DFT results

[optPBE-vdW] Ru₂PtAl₃ (010) surface (No. 65), 12.6 Å thick: WF = 4.93 eV
[rVV10] BiSb₅Te₉ (No. 156), Cd atom occupying a Bi lattice site, substitution level 1/4 (remark: doubtful): ΔE_sub = 0.26 eV
[LAK] Cs₂Te₃ (100) surface (No. 71), 8.8 Å thick: EA = 2.62 eV
[PBEsol] cadmium indium oxide (No. 141), Co atom occupying a Cd lattice site, substitution level 1/4: ΔE_sub = 1.70 eV
[HSE03] Mg3IrAu2 (P4/mmm): N(E) within ~0.2 eV of EF = 0.237 states/eV per atom
[PET-OMat-S (machine-learned potential)] V₂PdAuS₄ (No. 164), Mn atom occupying a vanadium lattice site, substitution level 1/8: ΔE_sub = 1.32 eV
[r²SCAN] potassium triniobate (No. 11), Ta atom occupying a Nb lattice site (4-fold site), substitution level 1/12: lattice parameter a = 3.799 Å, b lattice parameter = 8.949 Å, c = 10.84 Å, ⟨d⟩ from the doped site to its 4 NNs = 1.903 Å, per-atom volume change ΔV/V0 = -0.048 %
[HSE06] LaCd₃ (No. 194): calculated band gap = 0.00 eV
[rVV10] TaSn3S4Se4 (Pm), Cl substituting for Se (site 1 of 3), 1 in 8: ΔE_sub = -1.24 eV
[r²SCAN] Nb₈Pt (No. 69): N(E) within ~0.4 eV of EF = 0.858 states/eV per atom
[HSE06] Co5Pt4 (I4/mmm), (100) surface, 7.8 Å film: largest local spin magnetic moment μ_spin = 2.362 μ_B
[r²SCAN] LaPdNi₃B (No. 191): N(E) within ~0.4 eV of EF = 0.440 states/eV per atom